Simulation summary

When Ba₃Ti₂SnO₉ (space group Cmmm, orthorhombic) (at a pressure of 5 GPa) is calculated with r2SCAN meta-GGA (remark: doubtful), the hole mass (harmonic mean over directions) is 1.214 m_e.
When B-Nb₂O₅ (space group C2/c, monoclinic) is calculated with mBJ, the hole mass (harmonic mean over directions) is 5.046 m_e.
When Mg₄S₃Te (space group P3m1, trigonal) is calculated with DFT (PBEsol), the hole mass (harmonic mean over directions) is 0.445 m_e, the shear modulus (Hill average) is 15.48 GPa, the Young's modulus (Hill average) is 42.13 GPa, the elastic constant C11 is 74.62 GPa and the elastic constant C12 is 42.54 GPa.
We ran r2SCAN meta-GGA on KScTi₂O₆ (space group I-42m, tetragonal) and found that its hole mass (harmonic mean over directions) is 1.076 m_e.
When W₄SeS₇ (space group Cm, monoclinic) ((100) plane strained biaxially by -1.6%) is calculated with GFN1-xTB (tight binding) (remark: doubtful), the hole mass (harmonic mean over directions) is 0.759 m_e.
When ScPb₂NbO₆ (space group Amm2, orthorhombic) ((001) plane strained biaxially by -1.5%) is calculated with DFT (PBEsol), the hole mass (harmonic mean over directions) is 0.549 m_e, the energy relative to the unstrained cell is 5.208 meV/atom and the mean in-plane stress, positive in tension is -4.017 GPa.
We ran DFT (PBE) on Pb₂HfSnO₆ (space group P4/mmm, tetragonal) (remark: doubtful) and found that its hole mass (harmonic mean over directions) is 1.701 m_e.
We ran DFT (PBEsol) on Mg2Zn2S3Se (space group P3m1) and found that its hole mass (harmonic mean over directions) is 0.575 m_e.
We ran AM05 on cubic perovskite CsGeBr₃ and found that its hole mass (harmonic mean over directions) is 0.048 m_e.
When GaAlO3 (space group R3c) (-0.8% biaxial strain in the (0001) plane) is calculated with DFT (PBE), the hole mass (harmonic mean over directions) is 1.484 m_e, the energy relative to the unstrained cell is 2.067 meV/atom and the mean in-plane stress, positive in tension is -4.077 GPa.
When MgSnZn₂O₄ (space group P-42m, tetragonal) is calculated with DFT (PBEsol) (remark: doubtful), the hole mass (harmonic mean over directions) is 1.541 m_e.
We ran DFT (PBEsol) on CaF₂ (space group Pnma, orthorhombic) and found that its hole mass (harmonic mean over directions) is 2.148 m_e.
We ran BLYP on SiO₂ (space group Fddd, orthorhombic) ((001) plane strained biaxially by -0.5%) and found that its hole mass (harmonic mean over directions) is 2.442 m_e, its energy relative to the unstrained cell is 0.271 meV/atom and its mean in-plane stress, positive in tension is -0.611 GPa.
We ran r2SCAN meta-GGA on Ba2InTaO6 (space group P4/mmm) (remark: doubtful) and found that its hole mass (harmonic mean over directions) is 0.655 m_e.
When YBi₂O₄Cl (space group P4/mmm, tetragonal) is calculated with DFT-LDA (remark: doubtful), the hole mass (harmonic mean over directions) is 1.015 m_e.
We ran r2SCAN meta-GGA on AlBN₂ (space group P-4m2, tetragonal) (+2% biaxial strain in (100), no Poisson relaxation) (remark: doubtful) and found that its hole mass (harmonic mean over directions) is 0.718 m_e.
We ran DFT (PBEsol) on TiSi3O8 (space group Cmmm) (-2.4% biaxial strain in the (100) plane, other dimensions held) and found that its hole mass (harmonic mean over directions) is 1.456 m_e, its energy relative to the unstrained cell is 24.76 meV/atom and its mean in-plane stress, positive in tension is -19.96 GPa.
We ran DFT-LDA on Zr₃Si₅C₈ (space group P3m1, trigonal) and found that its hole mass (harmonic mean over directions) is 0.342 m_e.
We ran MS2 on In₂GaAlN₄ (space group P3m1, trigonal) (+1% biaxial strain in (0001), no Poisson relaxation) and found that its hole mass (harmonic mean over directions) is 0.266 m_e.
We ran DFT (PBE) on Sc₃InAl₂N₆ (space group Cm, monoclinic) ((001) plane strained biaxially by +1.5%) (remark: doubtful) and found that its hole mass (harmonic mean over directions) is 0.639 m_e.
When In₂GaAlAs₃P (space group Cm, monoclinic) ((001) plane strained biaxially by -1.2%) is calculated with DFT (PBEsol), the hole mass (harmonic mean over directions) is 0.101 m_e, the energy relative to the unstrained cell is 2.544 meV/atom and the mean in-plane stress, positive in tension is -1.394 GPa.
We ran DFT (PBEsol) on GeTeO₄ (space group Cmmm, orthorhombic) (at a pressure of 15 GPa) (remark: doubtful: the gap is so narrow that the bands may be inverted) and found that its hole mass (harmonic mean over directions) is 0.571 m_e.
When Ge₃HfO₈ (space group Immm, orthorhombic) is calculated with DFT (PBE), the hole mass (harmonic mean over directions) is 1.616 m_e.
We ran revPBE on BeCd₂ZnSe₄ (space group Pm, monoclinic) ((100) plane strained biaxially by -0.75%) and found that its hole mass (harmonic mean over directions) is 0.297 m_e.
When Ge₄SSe₃ (space group Pm, monoclinic) (at a pressure of 2 GPa) is calculated with rev-vdW-DF2 (remark: doubtful), the hole mass (harmonic mean over directions) is 0.391 m_e.
We ran r2SCAN meta-GGA on Hf₃TiO₈ (space group P-4m2, tetragonal) (lattice parameters set to Hf₃ZrO₈ values) and found that its hole mass (harmonic mean over directions) is 1.541 m_e.
We ran r2SCAN+D3(BJ) on InGaSSe (space group R3m) (+3% uniaxial strain along [11-20], other dimensions held) and found that its hole mass (harmonic mean over directions) is 0.308 m_e, its energy relative to the unstrained cell is 6.010 meV/atom and its uniaxial stress, positive in tension is 2.535 GPa.
When SnGeN₂ (space group Ima2, orthorhombic) ((001) plane strained biaxially by -2.25%) is calculated with DFT (PBEsol), the hole mass (harmonic mean over directions) is 0.565 m_e, the energy relative to the unstrained cell is 11.45 meV/atom and the mean in-plane stress, positive in tension is -5.959 GPa.
We ran DFT (PBE) on Sc₂InN₃ (space group P-3m1, trigonal) (+1% [0001] uniaxial strain) and found that its hole mass (harmonic mean over directions) is 0.411 m_e.
When CdMgTe₂ (space group P3m1, trigonal) is calculated with PBE+D3(BJ), the hole mass (harmonic mean over directions) is 0.316 m_e.
When Pb2ZrGeN4 (space group Cm) (at 20 GPa) is calculated with DFT (PBEsol), the hole mass (harmonic mean over directions) is 0.593 m_e.
We ran DFT (PBE) on a freestanding sheet of GeSe (in-plane ε_xx = ε_yy = +6%) (remark: doubtful) and found that its hole mass (harmonic mean over directions) is 0.414 m_e.